[transition-state theory on optB88-vdW//r2SCAN+rVV10] amorphous TiO2 surface bearing 4.1 OH groups per nm², reaction O-H* + RuO4 → O-RuO3(OH)*, surface cell area 1.46 nm², p = 10 Pa (remark: r2SCAN+rVV10 missed its lab check on sticking probabilities; one patch of a glass that a learned potential made; the product can fall back, so it assumes a further step that takes 1 s): log10 of the net rate per site in s⁻¹ at 150 °C, ignoring competing reactions = -16.2, log10 of the net rate per site in s⁻¹ at 250 °C, ignoring competing reactions = -15.7, log10 of the net rate per site in s⁻¹ at 350 °C, ignoring competing reactions = -15.4, log10 of the net rate per site in s⁻¹ at 450 °C, ignoring competing reactions = -15.1
[r2SCAN+rVV10] bilayer of WSSe (Se-W-S from the bottom) on MoSSe (S-Mo-Se from the bottom) sliding from AbA BaB to AbA CbC stacking, stacking listed bottom to top, anions in uppercase, layers strained to a common in-plane lattice constant (remark: not checked against measurements): switchable 2D sheet polarization (half the size of the change in dipole per area normal to the plane) = 0.015 pC/m, interlayer binding energy per unit area in the AbA BaB configuration = 22.02 meV/Å^2, activation energy for sliding away from AbA BaB stacking = 26.93 meV per unit cell, barrier height per area ΔE/A for sliding out of AbA BaB stacking = 2.969 meV/Å^2, sliding energy barrier from AbA CbC stacking = 2.22 meV per unit cell, maximum interlayer shear stress for sliding out of AbA BaB stacking = 603 MPa
[ωB97M-V//r2SCAN+rVV10] hydroxylated wurtzite ZnO(0001) with 5.6 bridging OH/nm², reaction O-H* + SiH2Cl2 → O-SiH2Cl* + HCl (first ligand exchange), lateral cell area of 1.08 nm² (remark: r2SCAN+rVV10 missed its lab check on barriers; other bonds change too; the polar slab has an unscreened field; the products lie above the transition state; the saddle covers only part of the step): energetic span of the reaction path, desorption included (largest rise from any state to a later one) = 1.71 eV
[ωB97M-V//ωB97X-D3(BJ)] neutral loss of SiH3O on electron ionization of gaseous HfCl3(OSiH3) (products: HfCl3⁺ + SiH3O + 2 e⁻) (remark: not checked against measurements): thermodynamic energy threshold E_thr at 0 K = 13.86 eV
[ωB97M-V//ωB97X-D3(BJ)] gas-phase dissociative ionization e⁻ + InMe(iPr) → In(iPr) + CH3⁺ + 2 e⁻ (remark: not checked against measurements): thermodynamic energy threshold E_thr at 0 K = 10.92 eV
[HSE06 on r2SCAN+rVV10 geometries] free-standing HfO2 slab (parent phase: polar orthorhombic Pca21, orientation: (010), cation layers: 8), in-plane variable-cell relaxation, area A taken as cut, bare surfaces, polar axis ∥ [001] (remark: not checked against measurements; the k-mesh can miss a band edge): E_ea relative to the bulk conduction-band edge (mean of both sides) = 2.45 eV
[r2SCAN-D4//ωB97X-D3(BJ)] gas-phase dissociative electron attachment e⁻ + ZnMe(iPr) → ZnMe + iPr⁻ (remark: not checked against measurements): thermodynamic energy threshold E_thr at 0 K = 2.83 eV
[ωB97X-D3(BJ)] gaseous CH2FCF2⁻, singlet, in loosely held pieces, anion of: 1,1,2-trifluoroethyl radical: minimum Hirshfeld charge on a single F atom = -0.69 e, most positive F net atomic charge by Hirshfeld partitioning = -0.10 e